First-principles data

intermetallic BaCaAu<sub>2</sub>Sn<sub>2</sub> [P-3m1] by DFT (r2SCAN) → N(E<sub>F</sub>) 0.33 per eV per atom
CePd3In2 [Pnma] by DFT (r2SCAN) → Ce 5d PDOS at E<sub>F</sub> (states/eV/Ce atom) 0.54, Ce 4f PDOS at E<sub>F</sub> (states/eV/Ce atom) 0.63, Pd 4d PDOS at E<sub>F</sub> (states/eV/Pd atom) 0.16, In 5s PDOS at E<sub>F</sub> (states/eV/In atom) 0.061, In 5p PDOS at E<sub>F</sub> (states/eV/In atom) 0.32
C13H18N2O6 [P-1] by r²SCAN+rVV10 → calculated E<sub>g</sub>^dir 3.29 eV
La<sub>2</sub>RhCuGe<sub>2</sub> (lanthanum rhodium copper germanide) [P-6m2] by DFT (r2SCAN) → La 5d PDOS at E<sub>F</sub> (states/eV/La atom) 0.80, La 4f PDOS at E<sub>F</sub> (states/eV/La atom) 0.094, Rh 4d PDOS at E<sub>F</sub> (states/eV/Rh atom) 0.94, Cu 3d PDOS at E<sub>F</sub> (states/eV/Cu atom) 0.15, Ge 4s PDOS at E<sub>F</sub> (states/eV/Ge atom) 0.018, Ge 4p PDOS at E<sub>F</sub> (states/eV/Ge atom) 0.81
Tl<sub>2</sub>CuPaSe<sub>4</sub> (thallium copper protactinium selenide) [P2/m] by r²SCAN+rVV10 shifted to the HSE06 gap → calculated absorption edge offset above E<sub>g</sub> 0.04 eV, E<sub>onset</sub> (direct absorption, α = 10/μm) 1.49 eV, direct absorption coefficient at 589 nm 20 per μm, ideal PCE at 0.5 μm absorber thickness (direct transitions only) 25.2 %
intermetallic Mg<sub>2</sub>AgAu [P4/mmm] by DFT (r2SCAN) → imaginary dielectric function ε<sub>2</sub> (interband only) at 3 eV 3.0, imaginary dielectric function ε<sub>2</sub> (interband only) at 5 eV 3.6
intermetallic Ca<sub>5</sub>Sn<sub>3</sub> [I4/mcm] by DFT (r2SCAN) → Sn 5s electron count per atom (filled states) 1.7, tin 5s band centre (filled states only, Fermi level at zero) -6.76 eV, Sn 5p electron count per atom (filled states) 4.2, tin 5p band centre (filled states only, Fermi level at zero) -1.34 eV
CaRu<sub>2</sub>P<sub>2</sub> (calcium ruthenium phosphide) [I4/mmm] by DFT (r2SCAN) → volume-normalised absorption cross-section of a small spherical particle in water over 400–700 nm 17 μm²/μm³, volume-normalised absorption cross-section of a small spherical particle in water over 700–1350 nm 7.0 μm²/μm³